First-principles data

gallium(III) arsenide in F-43m, no. 216, substitutional Cu on the Ga site at the As-core 90° Shockley partial, Burgers vector 1/6⟨112⟩, line along ⟨110⟩, glide plane (111), core structure: glide set, with the double-period reconstruction, one defect per 16.0 Å of line by HSE06 on r2SCAN geometries (remark: not checked against measurements) => lowest-formation-energy charge state in the dislocation core, EF at midgap -2 e, most stable charge state in the bulk with the Fermi level at mid-gap -2 e, charge transition level ε(0/-1) in the bulk, relative to the VBM 0.12 eV, charge transition level ε(-1/-2) in the bulk, relative to the VBM 0.49 eV
H-passivated Si(100)-2×1 with each dimer atom bonded to one H, dicarbonyl(cyclopentadienyl)(ethyl)ruthenium adsorbed, 1.18 nm² cell, gas at 10 Pa by transition-state theory on r2SCAN+rVV10 (remark: not checked against measurements) => log10 of the equilibrium fractional coverage of the molecular (non-dissociated) precursor state at 250 °C, ignoring its reactions -9.4
Si-O bond-breaking reaction of the SiON model cluster SiF3-OSi(NH2)3 by acid hydrolysis with H3O⁺ as the aqueous etchant, 3 further explicit waters, etchant at 1 mol/L, associative path by PBE0-D3(BJ)/SMD//B3LYP-D4 (remark: this method missed its lab check) => largest free energy barrier at 25 °C measured from the reactants or any preceding minimum 34.5 kJ/mol, per-bond log10 TST rate (rate in s⁻¹) for 1 M etchant at T = 25 °C 6.7
alpha-quartz silicon dioxide in P3_221, no. 154, As_Si–F_O, charge -1, spin 1/2, about C1 symmetry, nucleus: O with 1 Si at 1.58 Å and 1 As at 1.90 Å, part of the defect, 1.9 Å from the atom with the most spin by r2SCAN on HSE06 geometries (remark: this charge is never the stable one; in a test radical the isotropic part was over 25% off the all-electron value) => isotropic part of the ¹⁷O hyperfine tensor -32.4 MHz, ¹⁷O dipolar hyperfine coupling T (A∥ = a_iso + 2T) -12.7 MHz